the reaction Ru(Me-amd)2(CO)2* → Ru(Me-amd)2(CO)* + CO* on Ru(0001), Me-amd: N,N'-dimethylacetamidinate / RPBE//rev-vdW-DF2 (remark: this method puts whole depositions too far uphill) / reaction energy with each species adsorbed separately -0.91 eV
elementary step CH3CH2CH2* → CH3CHCH2* + H* at the Al/Rh-terminated (110) surface of RhAl / rev-vdW-DF2 (remark: not checked against measurements) / reaction energy with each species adsorbed separately -0.43 eV
the reaction Mo((CH3)3CN)(N(CH3)2)* → Mo(N(CH3)2)* + (CH3)3CN* on Mo(111) / r²SCAN+rVV10//rev-vdW-DF2 (remark: this method puts whole depositions too far uphill) / reaction energy with each species adsorbed separately 0.49 eV
the reaction HCHO* → HCO* + H* on Ir(111) / optB88-vdW//rev-vdW-DF2 (remark: not checked against measurements) / reaction energy with each species adsorbed separately -0.61 eV
AlBr3(ads) → AlBr2(ads) + Br(ads) on Al-terminated γ-TiAl(110) / r²SCAN+rVV10//rev-vdW-DF2 (remark: this method puts whole depositions too far uphill; the slab's lower magnetic state isn't used) / reaction energy with each species adsorbed separately 0.06 eV
TiN(111) terminated by a full O overlayer where the next N plane would sit, with one H per three O, reaction Ru(chd)(CO)3 → Ru(chd)(CO)2* + CO (Ru(chd)(CO)3 = tricarbonyl(1,3-cyclohexadiene)ruthenium), slab cell with a surface area of 0.93 nm² / rev-vdW-DF2//r²SCAN+rVV10 (remark: not checked against measurements) / reaction energy to the adsorbed products, relative to the separated reactants 0.45 eV / ΔE_rxn (separated reactants → separated products) 0.71 eV / desorption energy of the gaseous by-product 0.26 eV
bare Cu(111), reaction [C2H5O]* + HfCp(NMe2)3 → NMe2* + [C2H5O]Hf(C5H5)(NMe2)2 (HfCp(NMe2)3 = (cyclopentadienyl)tris(dimethylamido)hafnium) at a full inhibitor layer of ethanol (bound by EtOH → C2H5O* + ½ H2; 4.7 per nm²), less one molecule per cell,, 1.48 nm² cell / rev-vdW-DF2//r²SCAN+rVV10 (remark: not checked against measurements) / reaction energy to the adsorbed products, relative to the separated reactants -0.95 eV / ΔE_rxn (separated reactants → separated products) -0.25 eV
OH-terminated amorphous SiO2 (4.1 OH nm⁻²), reaction [C4H9O3P]H* + MoF6 → [C4H9O3P]MoF5* + HF at a full inhibitor layer of butylphosphonic acid (bound by BuPO3H2 + OH* → PC4H10O3* + H2O; 3.4 per nm²), less one molecule per cell,, slab cell with a surface area of 1.45 nm² / r²SCAN+rVV10 (remark: not checked against measurements; one patch of a glass that a learned potential made; the separated products may be too high; the slab has a lower form) / ΔE_rxn (separated reactants → separated products) 0.38 eV
H atom transfer from adsorbed C2H6 to the Si-terminated C54-TiSi2(111) surface, leaving C2H5* / RPBE//rev-vdW-DF2 (remark: not checked against measurements) / reaction energy with each species adsorbed separately 0.47 eV
H2* → 2 H* on Cp-precovered Rh(111) (2.5 Cp/nm²), lateral cell area: 1.57 nm² / optB88-vdW//rev-vdW-DF2 (remark: not checked against measurements; an adsorbed state may be short-lived) / reaction energy with each species adsorbed separately -0.65 eV
reaction Ni(tmeda)Cl* + AlH(CH3)2Cl* → Ni(tmeda)(CH3)Cl* + AlH(CH3)Cl* on Al/Ni-terminated NiAl(110), tmeda: tetramethylethylenediamine / rev-vdW-DF2 (remark: this method puts whole depositions too far uphill; a bond is so stretched that an adsorbate may be little more than its pieces) / reaction energy with each species adsorbed separately 0.15 eV
H loss from adsorbed CH3NH2 to give CH3NH* and H* on β-Mo2N(001) with Mo/N termination / r²SCAN+rVV10//rev-vdW-DF2 (remark: not checked against measurements) / reaction energy with each species adsorbed separately -0.22 eV